Q: What does PBEsol on HSE06 geometries give for Sc replacing Hf paired with N replacing O (Sc_Hf–N_O) in m-hafnia (charge +1, spin 1/2, on the O site with 3 Hf at a mean 2.08 Å, about C1 symmetry, nucleus: Sc with 6 O at 2.05 to 2.26 Å and 1 N at 2.13 Å, part of the defect, 2.13 Å from the atom with the most spin)?
A: The Voronoi spin population of the atom is -0.001 electrons.

Q: What does HSE06 give for S on Si's site next to Te on Si's site in diamond cubic Si (Fd-3m) (charge +1, spin 1/2, about Cs symmetry, nucleus: Te with 3 Si at 2.56 to 2.57 Å, part of the defect, 4.04 Å from the atom with the most spin) (remark: probably depends on the cell's size; sensitive to the k-mesh)?
A: The Voronoi spin population of the atom is 0.013 electrons, the atomic s spin population ρ_s (PAW sphere) is 0.009 electrons, the PAW-sphere p spin population of the atom is -0.004 electrons and the d contribution to the site's PAW-sphere spin magnetisation is 0.002 electrons.

Task: estimate the r²SCAN on HSE06 geometries result for Cl replacing C paired with a C-on-Si antisite defect (Cl_C–C_Si) in 4H-silicon carbide (4H polytype, charge +2, spin 1/2, on the hexagonal site of Si and the quasi-cubic site of C, about Cs symmetry, nucleus: C with 1 C at 1.57 Å and 3 Si at 1.91 to 1.95 Å, 1.57 Å from the atom with the most spin, mean of 2 alike).
Answer: Voronoi spin population of the atom 0.010 electrons